Calculations on Ti(C₆H₆)(NH₃) adsorbed on the N/Ti-terminated TiN(100) surface with r2SCAN+rVV10//rev-vdW-DF2 (remark: the same calculation in rev-vdW-DF2 missed its lab check) yield an E_f (vs. Ti(s), CH₄(g), NH₃(g), H₂(g)) of 5.85 eV.
Calculations on Ru(0001) with adsorbed CH₂C(C)CH₂ with RPBE//rev-vdW-DF2 (remark: the same calculation in rev-vdW-DF2 missed its lab check) yield an E_f (vs. CH₄(g), H₂(g)) of 4.75 eV.
Calculations on SiBrI₂* on Si-terminated C54-TiSi₂(111) with optB88-vdW//rev-vdW-DF2 (remark: the same calculation in rev-vdW-DF2 missed its lab check) yield a formation energy referenced to gas-phase HBr, SiH₄, HI and H₂ of -3.49 eV.
With r²SCAN, we obtain for a single N₂ molecule in an interstitial position in amorphous InGaZnO₄ cooled from the melt at 3 K/ps (at a site beside a void where it rests at charge 0 as an N2 molecule, with N bonded to In at 2.54 Å, and N bonded to no metal, Fermi level at the conduction band minimum, against N2 gas) (remark: a learned potential made the glass; not checked against measurements; without dispersion; one site in one model) a formation energy of the defect in the 0 charge state of 1.14 eV.
Calculations on a single O₂ molecule in an interstitial position in amorphous 1:3 In-Zn oxide (at a site beside a void where it rests at charge 0 as a triplet O2 molecule, with O bonded to Zn at 2.36 Å, and O bonded to Zn at 2.31 Å, Fermi level at the conduction band minimum, against O2 gas) with HSE (remark: a learned potential made the glass; not checked against measurements, and a related check on crystals missed; without dispersion; one site in one model; includes a lasting rearrangement of the glass) yield a formation energy of the defect in the 0 charge state of 2.49 eV.
Calculations on a-Ga-Zn-O (Ga:Zn = 1:1) containing an F_i defect (at a site where it rests at charge -1 as a fluoride ion, with F bonded to Zn at 2.03 Å, Zn at 2.05 Å, Fermi level at the conduction band minimum, against ½F2) with HSE06 (relaxed in HSE06) (remark: a learned potential made the glass; not checked against measurements; one site in one model) yield a formation energy of the defect in the -1 charge state of -3.60 eV.
With RPBE//rev-vdW-DF2, we obtain for Co(CH3CH(CH3)NCHCHNC(CH3)CH3)(iPr-dad) adsorbed on Al/Co-terminated CoAl(110) (iPr-dad: 1,4-diisopropyl-1,4-diazabutadiene) (remark: the same calculation in rev-vdW-DF2 missed its lab check; the program warned about an electronic state) an E_f (vs. Co(s), CH₄(g), NH₃(g), H₂(g)) of 19.89 eV.
Calculations on Al(N(CH3)2)(CH3) adsorbed on Mo(321) with r2SCAN+rVV10//rev-vdW-DF2 (remark: the same calculation in rev-vdW-DF2 missed its lab check) yield an E_f (vs. Al(s), CH₄(g), NH₃(g), H₂(g)) of -0.41 eV.
Calculations on CHCHCHCHCH* on Si-terminated PtSi(011) (setting with b < a < c) with RPBE//rev-vdW-DF2 (remark: the same calculation in rev-vdW-DF2 missed its lab check) yield an E_f (vs. CH₄(g), H₂(g)) of 6.46 eV.
With r2SCAN+rVV10//rev-vdW-DF2, we obtain for C2 adsorbed on the Al/Sc-terminated Al₃Sc(111) surface (remark: the same calculation in rev-vdW-DF2 missed its lab check; the surface itself rearranges) an E_f (vs. CH₄(g), H₂(g)) of 3.46 eV.
With DD-PBE0, we obtain for a-In-Ga-O (In:Ga = 2:1) containing an Cl_i defect (at a site where it rests at charge -1 as a chloride ion, with Cl bonded to In at 2.51 Å, In at 2.53 Å, Fermi level at the conduction band minimum, against ½Cl2) (remark: a learned potential made the glass; not checked against measurements; one site in one model) a formation energy of the defect in the -1 charge state of -0.20 eV.
Calculations on CCHC adsorbed on Rh(111) precovered with 4.0 N per nm² (1.01 nm² cell) with rev-vdW-DF2 (remark: this method missed its lab check on clean surfaces) yield an E_f (vs. CH₄(g), H₂(g)) of 4.40 eV and a ΔE_ads relative to the clean surface (positive = weaker adsorption) of 0.55 eV.
Calculations on CH3C(C)O adsorbed on Si-terminated MnP-type RhSi(011) (axes b < a < c) with r2SCAN+rVV10//rev-vdW-DF2 (remark: the same calculation in rev-vdW-DF2 missed its lab check) yield a formation energy (gas-phase references: CH₄, H₂O, H₂) of 3.43 eV.
Calculations on F-doped amorphous In-Zn-O (one F_O, In:Zn = 2:1) (at an O site originally bonded to In at 2.13 Å, In at 2.17 Å, In at 2.18 Å, In at 2.24 Å, Fermi level at the conduction band minimum, against ½F2 and ½O2) with DD-PBE0 (remark: a learned potential made the glass; not checked against measurements; one site in one model; includes a lasting rearrangement of the glass) yield a formation energy of the defect in the -1 charge state of 1.16 eV.
With HISS, we obtain for an O vacancy near the interface of amorphous HfO2 on amorphous InGaZn4O7 (1.8 Å into the amorphous HfO2 from interface 1, at a site bonded to 3 Hf, Fermi level at the VBM of amorphous InGaZn4O7, against O2 molecules) (remark: one site in one model; the defect moves or rebonds away from this site; a lower structure may be missing; not checked against measurements) a formation energy, charge state +2 of -3.88 eV.
Calculations on SiClI2 adsorbed on Si-terminated TaSi2(10-12) with RPBE//rev-vdW-DF2 (remark: the same calculation in rev-vdW-DF2 missed its lab check) yield a formation energy referenced to gas-phase HCl, SiH₄, HI and H₂ of -2.17 eV.
Calculations on Ir(111) slab with adsorbed atomic H with optB88-vdW//rev-vdW-DF2 (remark: the same calculation in rev-vdW-DF2 missed its lab check) yield a ΔEf (vs. H₂(g)) of -0.47 eV.
With DD-PBE0, we obtain for a peroxide O-O dimer (self-trapped holes, defect charge +2) in amorphous Ga-Zn-O (1:5 Ga:Zn) (on atoms within a few Å of an O site at the top of the valence band, originally bonded to Zn at 1.93 Å, Zn at 2.01 Å, Zn at 2.04 Å, Zn at 2.08 Å, Fermi level at the conduction band minimum, against the perfect film) (remark: a learned potential made the glass; not checked against measurements, and a related check on crystals missed; one site in one model) a formation energy of the defect in the +2 charge state of 4.90 eV.
Calculations on star-C4 adsorbed on Al/Ni-terminated NiAl(110) (star-C4: three bare carbon atoms around a fourth) with RPBE//rev-vdW-DF2 (remark: the same calculation in rev-vdW-DF2 missed its lab check) yield an E_f (vs. CH₄(g), H₂(g)) of 10.65 eV.
Calculations on missing O atom near the interface of a HfO₂ film on Si(001) (5.2 Å into the amorphous HfO2 from interface 2, the lower (001) face of Si against HfO2, at a site bonded to 3 Hf, Fermi level at the VBM of Si, against O2 molecules) with HSE (remark: one site in one model; not checked against measurements) yield a formation energy, charge state +1 of 5.53 eV and a formation energy, charge state 0 of 6.67 eV.
With HSE, we obtain for interstitial N₂ in an amorphous In–Ga–Zn oxide with atomic ratio In:Ga:Zn = 5:1:3 (at a site beside a void where it rests at charge 0 as an N2 molecule, with N bonded to Zn at 2.24 Å, and N bonded to no metal, Fermi level at the conduction band minimum, against N2 gas) (remark: a learned potential made the glass; not checked against measurements; without dispersion; one site in one model) a formation energy of the defect in the 0 charge state of 1.84 eV.
Calculations on an O vacancy near the interface of amorphous HfO₂ on monolayer WSe₂ (4.2 Å into the amorphous HfO2 from interface 2, at a site bonded to 3 Hf, Fermi level at the VBM of monolayer WSe2, against O2 molecules) with HISS (remark: one site in one model; a nearby site is lower; a lower state of another sort isn't counted; a lower structure may be missing; not checked against measurements) yield a formation energy, charge state +2 of 2.87 eV.
Calculations on B2 adsorbed on Al-terminated γ-TiAl(110) with r2SCAN+rVV10//rev-vdW-DF2 (remark: the same calculation in rev-vdW-DF2 missed its lab check; the slab's lower magnetic state isn't used) yield an E_f (vs. BH₃(g), H₂(g)) of -1.68 eV.
With HSE06 (relaxed in HSE06), we obtain for a-In-Ga-O (In:Ga = 3:1) containing an F_i defect (at a site where it rests at charge -1 as a fluoride ion, with F bonded to In at 2.13 Å, In at 2.22 Å, Ga at 2.33 Å, Fermi level at the conduction band minimum, against ½F2) (remark: a learned potential made the glass; not checked against measurements; one site in one model) a formation energy of the defect in the -1 charge state of -2.77 eV.
Calculations on RuH adsorbed on Ru/Si-terminated CsCl-type RuSi(110) with r2SCAN+rVV10//rev-vdW-DF2 (remark: the same calculation in rev-vdW-DF2 missed its lab check) yield an E_f relative to Ru(s) and H₂(g) of 1.30 eV.
Calculations on Ta(HCl)(NH)Cl₂ on N-terminated ε-TaN(101̄1) with optB88-vdW//rev-vdW-DF2 (remark: the same calculation in rev-vdW-DF2 missed its lab check; some starts fell apart, so it may be short-lived) yield an E_f (vs. Ta(s), HCl(g), NH₃(g), H₂(g)) of -6.27 eV.
Calculations on near-interface oxygen vacancy in a-Al₂O₃/a-SiO₂ (0.6 Å into the amorphous Al2O3 from interface 1, at a site bonded to 1 Al + 1 Si, Fermi level at the VBM of amorphous Al2O3, against O2 molecules) with HISS (remark: one site in one model; not checked against measurements) yield a formation energy, charge state +1 of 2.96 eV and a formation energy, charge state 0 of 5.70 eV.
Calculations on CHCHCHCC adsorbed on Al-terminated RuAl(100) with RPBE//rev-vdW-DF2 (remark: the same calculation in rev-vdW-DF2 missed its lab check) yield an E_f (vs. CH₄(g), H₂(g)) of 8.19 eV.
Calculations on Cl_O in amorphous In-Ga-Zn-O (In:Ga:Zn = 2:1:2) (at an O site originally bonded to Zn at 1.98 Å, In at 2.08 Å, In at 2.09 Å, Fermi level at the conduction band minimum, against ½Cl2 and ½O2) with DD-PBE0 (remark: a learned potential made the glass; not checked against measurements; one site in one model; the ion has left its site, so it's more like an interstitial near a neutral vacancy) yield a formation energy of the defect in the -1 charge state of 1.78 eV.
With RPBE//rev-vdW-DF2, we obtain for SiH3 adsorbed on Si-terminated TiSi(210) (axes b < c < a) (remark: the same calculation in rev-vdW-DF2 missed its lab check) an E_f (vs. SiH₄(g), H₂(g)) of -0.37 eV.
Calculations on Co(0001) with adsorbed CH₂CHCH₂ with rev-vdW-DF2 (remark: this method missed its lab check) yield an E_f (vs. CH₄(g), H₂(g)) of 1.89 eV.
With RPBE//rev-vdW-DF2, we obtain for SiF₃ on Si-terminated tetragonal MoSi₂(112) with 14.5 preadsorbed F atoms per nm² (1.24 nm² cell) (remark: the same calculation in rev-vdW-DF2 missed its lab check on clean surfaces; the surface itself rearranges; the layer rearranges into a higher form than its reference, and a lower one may exist; an adsorbed state may be short-lived; the layer has a lower arrangement that the search missed; may include a further rebuilding of the surface) a formation energy (gas-phase references: HF, SiH₄, H₂) of -2.09 eV and a ΔE_ads relative to the clean surface (positive = weaker adsorption) of 1.86 eV.